First-principles data

* FeC2N2S2 (space group C2/m, #12), uniaxially strained by -0.75% along [100]: DFT (r2SCAN) (remark: not the ground state) net moment 0.6 μB/atom